DFT results

| compound | symmetry | case | functional | remark | result |
|---|---|---|---|---|---|
| Ca1 Mo1 O4 | C2/m | lutetium on the calcium site (site 1 of 2), 1 in 4 | DFT-r2SCAN | - | net spin magnetisation per cell 1 μ_B; largest atomic spin magnetic moment 0.578 μ_B |
| Ca1 O5 Sr4 (001) | I4/m | 7.6 Å film | DFT-HSE06 | - | specific surface energy 0.57 J/m² |
| Ti3TaC2N2 | R-3m | (11-20) surface, 7.6 Å film | r²SCAN+SOC | - | average DOS within approximately ±0.2 eV of the Fermi level 0.396 states/eV per atom |
| Ag1 Pt3 | C2/m | neutral oxygen at an interstitial site, 36-atom cell | DFT-PBEsol | doubtful: it relaxed to a cell whose proportions differ from the given one's by over 8% | average DOS within approximately ±0.4 eV of the Fermi level 1.027 states/eV per atom |
| Al3PAs2 | C2 | (100) surface, 17.8 Å film | r²SCAN+rVV10 | - | VBM depth below vacuum 5.70 eV |
| Lu2Au2Sn | P42/mnm | (100) surface, 11.6 Å film | DFT-PBEsol | - | WF 3.74 eV |
| Ti4Rh5Al | P4/mmm | (110) surface, 6.2 Å film | DFT-HSE06 | - | average DOS within approximately ±0.2 eV of the Fermi level 0.607 states/eV per atom |
| Mg6 O8 Ti1 | Fm-3m | neutral hydrogen at an interstitial site, 30-atom cell, from the pure elements | DFT-PBEsol | - | formation energy 1.49 eV |
| Ta1 Ti1 W2 | Imm2 | - | PET-OMat-S (machine-learned potential) | - | lowest zone-center optical phonon frequency (negative if imaginary) 117.8 1/cm |
| In1 Ti1 Zr2 | P4/mmm | neutral indium monovacancy, 32-atom cell | DFT-PBEsol | - | average DOS within approximately ±0.4 eV of the Fermi level 1.152 states/eV per atom |
| Hg1 K2 Se1 Te1 | P21/m | antimony on the selenium site, 1 in 6 | r²SCAN+rVV10 | - | calculated largest gap near E_F 0.872 eV; calculated gap between the highest occupied and lowest unoccupied levels 0.872 eV |
| B4 Cr1 W3 | P1 | selenium on the boron site (site 4 of 4), 1 in 16 | r²SCAN+SOC | doubtful: it includes the strain energy of another functional's geometry | substitutional energy 5.22 eV |
| Mg3 Pt1 Si2 Y3 (10-10) | P-62m | 6.2 Å film | r²SCAN+SOC | - | WF 3.00 eV |
| AlB2-type ZrB2 (10-11) | - | 12.9 Å film | DFT-r2SCAN | - | average DOS within approximately ±0.2 eV of the Fermi level 0.204 states/eV per atom |
| Hf3RhCoCuAl3 | P-6 | neutral Cu-on-Hf antisite, 27-atom cell | DFT-r2SCAN | - | average nearest-neighbor outward relaxation at the defect site -0.074 angstrom; displacement d_max of the most displaced host atom 0.427 angstrom |
| Co2 Ga2 Sn1 (0001) | P-3m1 | 4.9 Å film | mBEEF | - | average DOS within approximately ±0.2 eV of the Fermi level 0.597 states/eV per atom |
| NiSe2 | P-3m1 | sheet, 1 layer | rVV10 | doubtful: the gap is so narrow that the bands may be crossed or inverted | calculated direct band gap 0.700 eV |
| Au4 Mg1 Si3 Sr2 | P-4m2 | neutral gold self-interstitial, 40-atom cell | DFT-PBEsol | - | average DOS within approximately ±0.4 eV of the Fermi level 0.370 states/eV per atom |
| PtPdIn | C2/m | (010) surface, 6.2 Å film | DFT-PBEsol | - | average DOS within approximately ±0.2 eV of the Fermi level 0.511 states/eV per atom |
| CaMg5La2 | I4/mmm | (100) surface, 9.9 Å film | DFT-r2SCAN | doubtful: the cells may differ in a second way, such as a distortion that only some of them made, so their differences needn't come from the stated change | WF 3.10 eV |
| Pd1 S4 Sn1 | P-1 | - | r²SCAN+D3(BJ) | - | atomic volume 20.5 Å3/atom |
| HfTaNi6 | P-6m2 | Pt substituting for Ni (site 1 of 2), 1 in 18 | DFT-r2SCAN | - | average DOS within approximately ±0.4 eV of the Fermi level 0.435 states/eV per atom |
| Sc4GaN5 | Immm | (010) surface, 4.5 Å film | SCAN+rVV10 | - | electron affinity 2.54 eV |
| In1 Se3 Y1 | R3m | freestanding sheet, 3 layers | r²SCAN+D3(BJ) | - | cleavage energy 0.56 J/m² |
| CuAu2Te4 | C2/m | Se substituting for Te (7-fold site), 1 in 16 | DFT-PBEsol | - | length of lattice vector a 12.74 angstrom; unit-cell parameter b 4.214 angstrom; lattice parameter c 7.410 angstrom; mean distance between the dopant and its 7 nearest neighbours 2.990 angstrom; relative change in mean atomic volume -0.654 % |
| Cs1 Rh1 Se2 (11-20) | P-3m1 | 7.7 Å film | vdW-DF2 | - | calculated bandgap 0.37 eV |
| Co1 Mn2 Sb1 (110) | F-43m | 6.3 Å film | DFT-PBEsol | doubtful | net magnetic moment μ 1.34 μB/atom |
| Al1 B2 N2 P1 (100) | I-4m2 | 8.9 Å film | HISS | - | VBM depth below vacuum 5.21 eV |
| Hf1 O8 Si1 Ti2 | Imm2 | - | DFT (LDA) | - | average electron effective mass 1.57 m0 |
| La8 P3 Sb1 Te4 | R-3m | neutral tellurium monovacancy (site 1 of 2), 32-atom cell, from the pure elements | MACE-MPA-0 (machine-learned potential) | - | formation energy 3.87 eV |
| Co1 Hf2 V3 | R-3m | neutral nitrogen at an interstitial site, 24-atom cell | HSE03 | - | average DOS within approximately ±0.4 eV of the Fermi level 0.685 states/eV per atom |
| Re2 Se1 Te3 | P-1 | - | r²SCAN+D3(BJ) | - | directionally averaged hole effective mass (harmonic mean) 0.611 m0 |